Computed values

Task: estimate the B3LYP-D4/C-PCM result for the Zn(OH)(H2O)2-OSn(OH)3 + OH⁻ reaction in water (Zn-O cleavage, cluster model of In, Ga, Zn or Sn oxide, e.g. IGZO, ITO) (1 M etchant, +3 explicit H2O, hydrolytic cleavage) (remark: this method missed its lab check; the metal has fewer neighbors than in many solids, so may react far more easily than its film; the metal may hold too few waters; ωB97M-V's barriers on metals are below measured ones; forms with a further bridge, which can be much lower, were left out).
Answer: ΔG at 25 °C from the lower to the upper of the two points defining the ωB97M-V barrier 45.8 kJ/mol

Task: estimate the B3LYP-D4/C-PCM result for the Si–N scission of a water-solvated silicon nitride cluster (Si(NHSiH3)2(NH2)-NH2) by H3PO4 in combination with the H3O⁺ cation (3 more waters included explicitly, 1 mol dm⁻³ etchant with its components already associated, proceeds associatively) (remark: this method missed its lab check; ωB97M-V's Si-N barriers are far below those from measured etch rates).
Answer: ΔG at 25 °C from the lower to the upper of the two points defining the ωB97M-V barrier 17.6 kJ/mol

Q: What does B3LYP-D4/C-PCM give for Ga-P bond oxidation in an aqueous medium with H2O2 as the oxidizing agent (GaP represented by a Ga(OH)2(H2O)-PH2 cluster) (oxidation via a stepwise pathway, no additional explicit solvent water, etchant at 1 M) (remark: this method missed its lab check; B3LYP-D4 and ωB97M-V disagree, so the saddle may be misplaced; the metal has fewer neighbors than in many solids, so may react far more easily than its film; the metal may hold too few waters; ωB97M-V's barriers on metals are below measured ones)?
A: The ΔG at 25 °C from the lower to the upper of the two points defining the ωB97M-V barrier is 65.0 kJ/mol.

Q: What does B3LYP-D4/C-PCM give for the oxidation of the Si–Si bond in the silicon cluster model SiH(SiH3)2-SiH3 by HO2⁻ in aqueous solution (explicit solvation by 4 extra waters, 1 molar etchant, oxidation in more than one elementary step) (remark: this method missed its lab check)?
A: The ΔG at 25 °C from the lower to the upper of the two points defining the ωB97M-V barrier is 57.8 kJ/mol.

Task: estimate the B3LYP-D4/C-PCM result for the oxidative attack of H2O2 on the Si–Si bond of SiH2(SiH3)–SiH3 (a cluster representing silicon) in water (explicit solvation by 4 extra waters, 1 molar etchant, oxidation in more than one elementary step) (remark: this method missed its lab check).
Answer: ΔG at 25 °C from the lower to the upper of the two points defining the ωB97M-V barrier 119.4 kJ/mol

Q: What does B3LYP-D4/C-PCM give for Ge-Si bond oxidation in an aqueous medium with H2O2 as the oxidizing agent (SiGe represented by a Ge(SiH3)(OH)2-SiH3 cluster) (oxidation via a stepwise pathway, no additional explicit solvent water, etchant at 1 M) (remark: this method missed its lab check; ωB97M-V's barriers for Ge and SiGe are far above those from measured etch rates)?
A: The ΔG at 25 °C from the lower to the upper of the two points defining the ωB97M-V barrier is 102.4 kJ/mol.

Q: What does B3LYP-D4/C-PCM give for the H3PO4-mediated aqueous hydrolysis of the Si-O linkage of the cluster SiF3-OPO(OH)2 (phosphosilicate glass model) (microsolvated by 3 extra waters, 1 mol/L etchant, associative route) (remark: this method missed its lab check)?
A: The ΔG at 25 °C from the lower to the upper of the two points defining the ωB97M-V barrier is 27.5 kJ/mol.

Task: estimate the B3LYP-D4/C-PCM result for the aqueous cleavage of the Si-B bond of Si(OH)3-BH3⁻ (a cluster model of boron-doped silicon) by F⁻ (3 more waters included explicitly, 1 mol dm⁻³ etchant, proceeds dissociatively) (remark: this method missed its lab check; continuum solvation is poor at so high a charge).
Answer: ΔG at 25 °C from the lower to the upper of the two points defining the ωB97M-V barrier 138.1 kJ/mol

Task: estimate the B3LYP-D4/C-PCM result for the aqueous oxidation of the Si-C bond in SiF3-CH2SiH3, a cluster model of SiC or SiCO, by peracetic acid (explicit solvation by 3 extra waters, 1 molar etchant, oxidation in more than one elementary step) (remark: this method missed its lab check).
Answer: ΔG at 25 °C from the lower to the upper of the two points defining the ωB97M-V barrier 105.8 kJ/mol

Q: What does B3LYP-D4/C-PCM give for Ge-H bond oxidation by H2O2 with HCl in aqueous solution, GeH(SiH3)2-H cluster model of SiGe (extra explicit H2O: 3, etchant: 1 M and preassociated, oxidation: single-step) (remark: this method missed its lab check; B3LYP-D4 and ωB97M-V disagree, so the saddle may be misplaced; ωB97M-V's barriers for Ge and SiGe are far above those from measured etch rates)?
A: The ΔG at 25 °C from the lower to the upper of the two points defining the ωB97M-V barrier is 98.1 kJ/mol.

Task: estimate the B3LYP-D4/C-PCM result for the aqueous cleavage of the Ge-H bond of Ge(GeH3)3-H (a cluster model of germanium) by HF with H3O⁺ (3 further explicit waters, etchant at 1 mol/L, its parts already together, direct path with no adduct) (remark: this method missed its lab check; ωB97M-V's barriers for Ge and SiGe are far above those from measured etch rates).
Answer: ΔG at 25 °C from the lower to the upper of the two points defining the ωB97M-V barrier 128.0 kJ/mol

Task: estimate the B3LYP-D4/C-PCM result for aqueous Si-Ge scission with F⁻ as the etching species (SiH2(GeH3)-GeH3 cluster for SiGe) (microsolvated by 2 extra waters, 1 mol/L etchant, associative route) (remark: this method missed its lab check; ωB97M-V's barriers for Ge and SiGe are far above those from measured etch rates).
Answer: ΔG at 25 °C from the lower to the upper of the two points defining the ωB97M-V barrier 85.8 kJ/mol